Calculated properties

r²SCAN+U predicts that K2VF5·H2O in No. 15 has an EFG tensor eigenvalue Vzz for H of 3.20 ×10²¹ V/m², a η of the EFG at H of 0.14, a H quadrupolar coupling constant CQ (absolute value) of 0.221 MHz and a max. NQR freq. (H) of 0.173 MHz.
r²SCAN gives Ga3ZnMg2 in No. 8 a B0 of 62 GPa.